First-principles data

In5AlP3As3 in P1, neutral point defect V_In (site 3 of 5), 24 atoms/cell
functional: r2SCAN meta-GGA
mean outward shift of the defect site's first shell of neighbours: -0.215 Å
largest shift of a host atom: 0.301 Å

V3Te2 in I4/mmm, neutral point defect Vac_V (9-fold site), 25 atoms/cell
functional: DFT-LDA
density of states within about 0.4 eV of the Fermi level: 0.812 states/eV per atom